Computed values

the reaction (CH3)3CNH2* → CH3C(CH2)(CH3)NH2* + H* on Ru(0001) precovered with 1.9 (Cp) per nm² (1.59 nm² cell) was studied in rev-vdW-DF2 (remark: this method missed its lab check on clean surfaces' barriers; any barrier to entering the layer is left out), where its transition-state energy relative to the gas-phase reactant equals -0.41 eV.
the reaction NH3* → NH2* + H* on Mo(321) precovered with 7.2 Cl per nm² (1.11 nm² cell) was studied in rev-vdW-DF2 (remark: this method missed its lab check on clean surfaces' barriers; any barrier to entering the layer is left out), where its transition-state energy relative to the gas-phase reactant equals -0.17 eV.
HCOOH* → CHOH* + O* on Ir(211) precovered with 1.6 hfac nm⁻² (1.82 nm² cell, hfac: hexafluoroacetylacetonate) was studied in rev-vdW-DF2 (remark: this method missed its lab check on clean surfaces' barriers; any barrier to entering the layer is left out), where its transition-state energy relative to the gas-phase reactant equals -0.47 eV.
the reaction Rh(acac)(cod)* → Rh(acac)* + cod* on Rh(211) precovered with 5.6 CH3 per nm² (1.78 nm² cell, acac: acetylacetonate, cod: 1,5-cyclooctadiene) was studied in RPBE//rev-vdW-DF2 (remark: the layer rearranges into a higher form than its reference, and a lower one may exist; a lower path may have been missed; DFT didn't follow the whole path), where its transition-state energy relative to the gas-phase reactant equals 6.53 eV.
the reaction SiH3N(CH3)2* → N(CH3)2* + SiH3* on Si-terminated CoSi2(111) precovered with 3.4 acac per nm² (1.49 nm² cell, acac: acetylacetonate) was studied in rev-vdW-DF2 (remark: this method missed its lab check on clean surfaces' barriers; the layer has a lower arrangement that the search missed; the surface itself rearranges; counts from the reactant's rearranged layer; the top may be too high, as its layer is in a higher form than the reactant's), where its transition-state energy relative to the gas-phase reactant equals 1.28 eV.
Within rev-vdW-DF2, the reaction Ru(C6H6)(chd)* → Ru(cyclo[CH2CHCHCHCHCH])(C6H6)* + H* on Al-terminated RuAl(100) precovered with 22.3 Ru per nm² (1.61 nm² cell, chd: 1,3-cyclohexadiene) (remark: this method missed its lab check on clean surfaces' barriers; the barrier may be far too high, as the path may not begin at the reactant's lowest pose; the saddle has no imaginary mode on a rigid slab; the program warned about an electronic state; the search may have missed a lower arrangement of the layer; DFT didn't follow the whole path) is found to have a transition-state energy relative to the gas-phase reactant of -5.42 eV.
Within optB88-vdW//rev-vdW-DF2, the reaction Ni(CH2CHCH2)(Cp)* → Ni(CH2CHCH)(Cp)* + H* on Ni/Si-terminated NiSi(111) precovered with 4.3 I per nm² (lateral cell area: 1.16 nm²) (remark: the same calculation in rev-vdW-DF2 missed its lab check on clean surfaces' barriers; the layer rearranges into a higher form than its reference, and a lower one may exist; any barrier to entering the layer is left out) is found to have a transition-state energy relative to the gas-phase reactant of 0.04 eV.
Within RPBE//rev-vdW-DF2, the reaction Al(iPr-amd)(C2H5)2* → Al(C2H5)2* + iPr-amd* on Al-terminated NiAl(100) (iPr-amd: N,N'-diisopropylacetamidinate) is found to have a transition-state energy relative to the gas-phase reactant of 0.86 eV.
Within optB88-vdW//rev-vdW-DF2, the reaction Co(Me-amd)2* → Co(CH3NC(CH3)NCH2)(Me-amd)* + H* on Co/Si-terminated CoSi(100) precovered with 3.8 I per nm² (1.56 nm² cell, Me-amd: N,N'-dimethylacetamidinate) (remark: the same calculation in rev-vdW-DF2 missed its lab check on clean surfaces' barriers; the barrier may be far too high, as the path may not begin at the reactant's lowest pose; the search may have missed a lower arrangement of the layer; any barrier to entering the layer is left out) is found to have a transition-state energy relative to the gas-phase reactant of -2.73 eV.
Within rev-vdW-DF2, the surface step Ti(CH₃)Cl₃* → TiCl₃* + CH₃* on Si-terminated C54-TiSi₂(111) with a preadsorbed I coverage of 5.9 nm⁻² (lateral cell area: 1.36 nm²) (remark: this method missed its lab check on clean surfaces' barriers; the layer has a lower arrangement that the search missed; any barrier to entering the layer is left out; only an estimate, as no saddle converged) is found to have a transition-state energy relative to the gas-phase reactant of 0.02 eV.